Relaxed structures from a DFT study of interstitial H near the interface of Al2O3 on cation-terminated In0.5Ga0.5As(001)

They can include metastable forms and reference structures, such as a clean host or a free molecule. Learned potentials proposed many of the starting structures, and made any amorphous part.

A periodic cell (Al116As96Ga56H5In56O196, charge -1), relaxed in HSE06:
525
Lattice="11.849 11.7451 0 -11.849 11.7451 0 0.4268 0.5867 31.418" pbc="T T T"
In -5.334 5.641 0.025
In -5.336 17.382 0.028
Ga -2.766 3.128 0.076
O -3.984 10.577 0.125
O 7.865 10.576 0.124
In -11.343 11.843 0.086
In 0.503 11.846 0.08
Ga -2.764 14.874 0.08
Ga 2.677 3.309 0.243
Ga 2.677 15.059 0.229
In -0.43 6.611 0.273
In -0.428 18.355 0.271
In -5.707 11.795 0.462
In 6.142 11.795 0.459
Ga -8.918 9.159 0.849
Ga 2.93 9.163 0.847
Ga -2.881 9.265 0.839
Ga 8.967 9.264 0.838
As 4.401 4.741 1.524
As 4.402 16.486 1.514
As -1.587 4.706 1.649
As -4.194 13.544 1.657
As 7.656 13.542 1.655
As -1.584 16.453 1.651
As -4.308 7.454 1.756
As 1.556 7.465 1.82
As -10.147 13.41 1.833
As 1.708 13.417 1.82
As -4.307 19.197 1.757
As 1.554 19.208 1.821
As -1.293 10.766 1.872
As 10.554 10.764 1.873
As -7.409 10.621 2.015
As 4.442 10.623 2.013
In 0.056 3.217 3.111
In -5.907 15.008 3.082
In 0.065 14.963 3.106
In 5.942 15.009 3.072
Ga 3.114 6.083 3.199
Ga -2.812 12.102 3.227
Ga 9.035 12.1 3.229
Ga 3.117 17.821 3.189
Ga -2.943 6.069 3.252
In -5.831 8.96 3.287
In 6.018 8.959 3.285
In 0.096 9.112 3.308
Ga -2.943 17.812 3.256
In 0.093 20.854 3.31
Ga -8.825 12.086 3.409
Ga 3.027 12.098 3.398
As 1.695 4.625 4.628
As -4.199 10.533 4.629
As 7.651 10.529 4.631
As 1.701 16.371 4.629
As -1.52 1.835 4.709
As -4.313 4.619 4.689
As -7.492 7.582 4.724
As -1.531 7.575 4.675
As 4.356 7.596 4.731
As -7.367 13.543 4.721
As 4.486 13.549 4.719
As -1.512 13.585 4.701
As -4.309 16.365 4.695
As -1.531 19.319 4.681
As -10.154 10.532 4.792
As 1.697 10.552 4.778
In 0.117 6.128 6.114
Ga -2.871 9.073 6.143
In -5.787 11.997 6.138
In 6.059 11.993 6.133
In 0.117 17.867 6.116
In 0.058 0.307 6.161
Ga -2.908 3.223 6.191
Ga 3.055 3.219 6.166
In -5.85 6.13 6.166
In 5.989 6.125 6.17
Ga -8.802 9.062 6.226
Ga 3.044 9.096 6.221
Ga 8.972 9.067 6.154
In 0.057 12.056 6.156
Ga -2.899 14.961 6.189
Ga 3.056 14.963 6.168
As 1.688 1.738 7.629
As -1.502 4.685 7.61
As 4.393 4.677 7.637
As -4.248 7.617 7.618
As 1.666 7.619 7.618
As 7.592 7.612 7.625
As -7.403 10.538 7.616
As 10.328 10.549 7.616
As -1.519 10.553 7.614
As 4.447 10.563 7.636
As -4.236 13.479 7.641
As 1.684 13.493 7.629
As -1.5 16.434 7.614
As 4.407 16.422 7.645
As 1.663 19.336 7.648
As 7.614 13.463 7.65
In 0.06 3.182 9.094
Ga -2.86 6.154 9.081
Ga 3.023 6.153 9.094
In -5.838 9.075 9.112
In 0.063 9.076 9.083
In 6.003 9.073 9.122
Ga -8.815 11.964 9.079
Ga -2.876 12.009 9.101
Ga 3.054 12.021 9.094
Ga 8.987 12.002 9.126
In -5.867 14.945 9.117
In 6.013 14.95 9.101
In 0.075 14.954 9.1
Ga -2.866 17.892 9.091
Ga 3.046 17.883 9.109
In 0.057 20.822 9.098
As 1.584 4.751 10.509
As 1.657 10.553 10.543
As -7.413 13.378 10.511
As -4.227 4.691 10.55
As -1.502 7.598 10.578
As 4.415 7.588 10.577
As -10.216 10.548 10.56
As -4.23 10.528 10.575
As 7.616 10.529 10.58
As 10.363 13.45 10.601
As -1.5 13.469 10.578
As 4.415 13.491 10.57
As -4.226 16.434 10.552
As 1.659 16.442 10.568
As -1.509 19.343 10.579
As 4.425 19.328 10.575
H 4.567 4.583 10.658
Ga 3.514 3.678 11.553
Ga -2.844 3.235 12.014
Ga -2.886 9.04 12.032
Ga 3.01 9.051 11.974
In -5.804 12.019 12.037
In 6.053 12.048 12.026
Ga -2.859 14.984 12.011
Ga 3.034 14.976 12.005
Ga 3.009 20.804 11.974
In 0.166 0.329 12.15
In -5.795 6.149 12.067
In 6.032 6.132 12.078
In 0.077 6.152 12.105
Ga 8.98 9.057 12.052
In 0.088 12.002 12.064
In 0.091 17.901 12.083
As 1.804 1.959 13.349
As -7.472 10.523 13.386
As 4.401 10.517 13.366
As -1.532 10.497 13.496
As 10.343 10.52 13.492
As -4.232 13.558 13.484
As 1.655 13.558 13.486
As 7.634 13.553 13.489
As -1.485 16.399 13.545
As 4.422 16.41 13.486
As -1.475 4.633 13.562
As 4.451 4.713 13.598
As -4.195 7.584 13.582
As 1.672 7.646 13.559
As -4.183 19.336 13.571
As 1.666 19.396 13.552
Ga -8.847 12.083 14.715
Ga 3.078 12.02 14.768
In -5.869 9.144 14.883
In 5.995 9.133 14.881
Ga -2.868 12.044 14.889
Ga 9.001 12.039 14.904
Ga 3.056 17.873 14.938
In 0.154 3.138 15.014
Ga 3.043 6.137 14.995
In -0.037 9.003 15.049
In -5.869 14.929 15.036
In 5.983 14.948 14.992
Ga -2.816 6.061 15.072
In 0.086 14.974 15.088
Ga -2.824 17.825 15.071
In -0.036 20.765 15.057
As -10.246 10.718 16.22
As 1.594 10.711 16.222
As -4.401 10.766 16.307
As 7.449 10.765 16.308
As -7.35 13.207 16.334
As 4.521 13.234 16.334
As 4.507 7.592 16.4
As 4.504 19.318 16.381
As 1.737 4.688 16.49
As -1.479 13.352 16.483
As 10.38 13.361 16.481
As -4.191 16.292 16.539
As 7.643 16.291 16.529
As 1.766 16.453 16.49
As -1.452 7.451 16.677
As -1.449 19.199 16.675
Ga 2.901 9.071 17.423
Ga 2.9 20.811 17.408
Ga -3.089 9.114 17.492
Ga 8.761 9.115 17.495
Ga -8.769 14.662 17.634
Ga 3.081 14.663 17.635
In -5.432 6.451 17.792
In -5.428 18.195 17.796
In 0.415 0.515 18.004
In 0.415 12.261 18.005
Ga -2.97 14.576 18.011
Ga 8.879 14.572 18.002
O 1.541 8.004 18.169
O 1.542 19.748 18.166
In 0.505 6.189 18.292
In 6.101 12.144 18.275
In -5.76 12.153 18.271
In 0.492 17.947 18.294
O -4.463 8.162 18.391
O 7.392 8.161 18.396
O 1.632 2.128 18.597
O 1.631 13.877 18.59
O -3.995 13.247 18.931
O 7.857 13.245 18.93
H -2.214 3.716 19.032
O -7.503 15.083 18.958
O 4.347 15.084 18.953
H -2.19 15.443 19.041
O -9.006 10.022 19.095
O 2.833 10.028 19.103
O -3.078 10.157 19.121
O 8.77 10.16 19.122
O 3.393 6.025 19.527
O 3.395 17.769 19.521
Al 1.379 8.984 19.602
O -7.482 12.452 19.612
O 4.371 12.452 19.604
Al 1.384 20.737 19.594
O -6.096 10.258 19.677
O 5.752 10.256 19.68
O 0.744 4.633 19.771
Al 4.599 4.842 19.798
Al -4.609 9.3 19.753
Al 7.242 9.299 19.757
O 0.743 16.38 19.761
Al 4.601 16.588 19.796
O -5.763 17.581 19.791
O 6.088 17.582 19.787
O -0.311 9.353 19.857
O -0.186 11.779 19.927
O 11.667 11.775 19.931
O -0.309 21.095 19.854
Al 1.181 2.969 20.076
Al -1.634 10.642 20.124
Al 10.217 10.641 20.123
Al -7.779 10.794 20.145
Al 4.07 10.795 20.147
Al 1.181 14.716 20.073
O -0.026 6.973 20.475
O -0.035 18.712 20.47
Al -7.444 14.001 20.58
Al 4.408 14.001 20.576
Al -3.806 13.229 20.749
Al 8.046 13.229 20.748
O -0.347 2.506 20.833
O -0.346 14.252 20.83
O -5.543 13.961 20.907
O 6.308 13.962 20.904
Al 3.129 6.818 21.006
O 2.305 8.328 20.959
Al 3.127 18.563 20.999
O 2.299 20.072 20.954
O 2.629 2.942 21.097
O -2.244 12.24 21.113
O 9.605 12.239 21.113
O 2.63 14.686 21.091
Al 0.49 5.525 21.248
O -4.623 8.213 21.193
O 7.226 8.212 21.195
Al 0.487 17.267 21.243
Al -0.805 8.35 21.342
Al -0.805 20.093 21.339
Al -5.619 6.716 21.353
Al 6.23 6.715 21.356
O -2.226 9.542 21.41
O -7.063 15.776 21.385
O 4.786 15.775 21.381
O -2.225 21.286 21.408
O -3.246 14.847 21.503
O 8.605 14.847 21.503
Al -0.39 12.586 21.611
Al 11.46 12.584 21.609
O -8.625 10.632 21.801
O 3.227 10.633 21.804
Al -1.516 3.288 21.949
O -4.466 11.943 21.927
O 7.384 11.943 21.925
Al -1.518 15.032 21.946
Al -5.104 15.44 21.912
Al 6.747 15.439 21.91
O 2.153 5.669 22.001
O 4.586 6.933 21.989
O 2.151 17.413 21.993
O 4.585 18.678 21.983
O -0.857 4.916 22.234
O -7.507 12.954 22.179
O 4.343 12.954 22.173
O -0.857 16.659 22.232
Al 3.101 4.09 22.439
O -10.57 12.677 22.386
O 1.28 12.676 22.384
Al 3.101 15.835 22.434
O -4.882 17.19 22.355
O 6.967 17.19 22.353
O -1.92 7.397 22.471
Al -3.321 8.556 22.489
O 0.377 9.05 22.53
Al 2.194 9.26 22.472
O -1.919 19.141 22.47
Al -3.32 20.3 22.489
O 0.375 20.793 22.528
Al 2.191 21.004 22.468
Al -5.826 12.848 22.609
Al 6.024 12.847 22.607
Al -2.828 11.495 22.798
Al 9.022 11.496 22.797
Al -8.943 12.122 22.814
Al 2.908 12.124 22.812
O -0.943 11.44 23.008
O 10.907 11.44 23.007
O -0.808 2.341 23.27
O -0.808 14.082 23.265
O -5.283 14.446 23.359
O 6.566 14.446 23.357
Al -1.534 6.036 23.489
Al -1.535 17.78 23.487
O 1.641 3.751 23.612
O 2.919 8.107 23.632
O 1.64 15.496 23.607
O 2.918 19.851 23.627
O 4.188 4.764 23.699
O -3.264 9.965 23.658
O 8.585 9.966 23.657
O 4.187 16.51 23.694
Al 1.061 2.068 23.785
Al 3.84 6.568 23.8
O -4.214 7.693 23.831
O 7.636 7.693 23.832
Al -0.007 10.228 23.81
Al 1.062 13.813 23.782
Al 3.839 18.313 23.794
Al -0.007 21.972 23.808
Al -4.531 5.99 24.037
O -2.962 12.901 23.954
O 8.888 12.901 23.954
Al -4.533 17.737 24.04
O 1.823 10.331 24.068
O 1.822 22.076 24.065
O -2.863 5.184 24.245
O -2.863 16.93 24.245
O -0.065 6.364 24.443
O -5.636 12.213 24.379
O 6.213 12.213 24.377
O -9.022 13.032 24.36
O 2.829 13.035 24.356
O -0.066 18.109 24.44
Al -4.467 13.519 24.589
Al 7.382 13.519 24.586
Al 1.216 5.112 24.726
O 5.305 6.819 24.74
Al 1.215 16.857 24.722
O 5.303 18.562 24.737
Al -1.508 13.44 24.914
Al 10.341 13.441 24.917
Al -3.642 8.948 25.088
Al 8.207 8.949 25.088
Al 2.43 8.979 25.091
Al 2.43 20.723 25.088
O 0.271 1.464 25.237
O 2.659 5.947 25.25
O -0.792 9.565 25.234
O 0.271 13.208 25.234
Al -6.783 16.42 25.244
Al 5.065 16.425 25.241
O -5.021 16.543 25.244
O 6.827 16.544 25.242
O 2.658 17.691 25.245
O -0.793 21.311 25.233
O -5.464 9.558 25.396
O 6.385 9.558 25.397
O -2.343 7.576 25.55
O -2.344 19.321 25.551
Al -3.287 4.152 25.721
Al -0.418 7.775 25.702
Al -3.287 15.897 25.72
Al -0.419 19.521 25.7
O -1.583 3.372 25.806
O -1.583 15.116 25.8
Al -6.424 8.17 25.889
Al 5.425 8.171 25.893
Al -5.731 11.241 25.862
Al 6.119 11.242 25.861
Al -8.124 13.224 25.881
Al 3.726 13.227 25.878
O -3.979 14.27 26.045
O 7.87 14.27 26.042
O -7.203 14.794 25.967
O 4.644 14.798 25.964
O 1.274 8.318 26.21
O 3.755 8.767 26.211
O 1.274 20.063 26.207
O 3.755 20.51 26.208
O 1.061 4.317 26.311
O -2.067 12.259 26.293
O 9.782 12.26 26.295
O 1.06 16.061 26.306
O -7.232 11.832 26.543
O 4.618 11.835 26.541
O -3.225 9.712 26.68
O 8.625 9.712 26.679
Al -1.531 10.517 26.69
Al 10.318 10.517 26.689
Al 0.774 1.057 26.836
Al 0.773 12.803 26.835
O 4.551 5.376 26.904
O 4.549 17.124 26.901
Al 2.643 5.117 27.014
Al 2.642 16.863 27.009
Al -0.395 3.671 27.1
O -0.687 6.577 27.054
Al -2.449 6.666 27.053
O -5.258 7.487 27.082
O 6.593 7.485 27.084
O 0.28 11.187 27.058
O -9.423 13.242 27.121
O 2.426 13.243 27.118
Al -0.396 15.417 27.096
O -0.686 18.322 27.052
Al -2.449 18.411 27.053
O 0.28 22.931 27.059
O -4.864 12.064 27.217
O 6.985 12.064 27.217
O -3.123 5.069 27.255
O -3.119 16.812 27.255
Al -3.36 13.053 27.381
Al 8.488 13.056 27.382
Al 2.631 8.103 27.59
Al 2.631 19.848 27.587
Al -6.979 15.427 27.733
Al 4.868 15.431 27.73
O -0.263 2.072 27.878
O -0.264 13.819 27.875
O 1.946 6.464 27.98
Al -4.192 8.856 28.021
Al 7.659 8.856 28.021
O 1.946 18.209 27.976
Al 5.615 6.349 28.127
Al 5.612 18.097 28.125
O 3.122 3.823 28.205
O -0.996 9.465 28.202
O 3.119 15.569 28.2
O -0.995 21.209 28.2
Al 0.287 6.214 28.446
O 4.19 7.574 28.403
O -5.76 9.717 28.44
O 6.09 9.714 28.441
Al -6.405 12.136 28.354
Al 5.445 12.14 28.352
Al 0.287 17.96 28.444
O 4.189 19.322 28.403
O -2.964 7.483 28.46
O -6.916 13.86 28.471
O 4.932 13.863 28.468
O -3.101 14.443 28.524
O 8.731 14.446 28.523
O -5.582 16.384 28.479
O 6.261 16.389 28.479
O -2.963 19.228 28.461
Al 0.403 10.413 28.604
Al 0.405 22.154 28.602
O -0.07 4.502 28.69
O 1.998 9.537 28.676
Al -3.844 15.993 28.722
Al 7.998 15.997 28.721
O -0.072 16.248 28.686
O 1.999 21.28 28.676
Al -8.745 13.712 28.755
Al 3.104 13.714 28.752
O -2.581 12.094 28.85
O 9.27 12.098 28.854
O -8.107 11.914 29.139
O 3.743 11.917 29.137
Al -1.205 13.119 29.244
Al 10.655 13.11 29.249
Al -1.834 8.49 29.447
Al -6.628 8.576 29.421
Al 5.221 8.574 29.422
Al -1.833 20.234 29.446
O -3.376 9.533 29.491
O 8.476 9.534 29.489
O -0.381 7.2 29.675
O -0.043 11.755 29.724
O -0.379 18.946 29.673
O -0.037 23.494 29.727
O -5.653 7.123 29.751
O 6.195 7.119 29.754
Al -8.791 10.484 29.754
Al 3.059 10.487 29.751
Al -3.76 11.181 29.78
Al 8.091 11.182 29.779
O -5.315 12.045 29.836
O 6.534 12.045 29.834
O 1.737 2.129 29.913
O 1.738 13.877 29.91
Al 0.657 3.533 30.023
Al 0.656 15.28 30.018
O -3.536 4.765 30.442
O -3.534 16.508 30.443
O -0.946 2.673 30.554
O -7.644 9.387 30.576
O 4.205 9.389 30.575
O -0.946 14.421 30.554
H -7.705 14.99 30.688
H 4.146 14.998 30.674
O 1.505 4.638 31.074
O 1.504 16.389 31.065
O -1.401 8.795 31.175
O -9.677 10.778 31.239
O 2.172 10.782 31.237
O -1.4 20.54 31.175
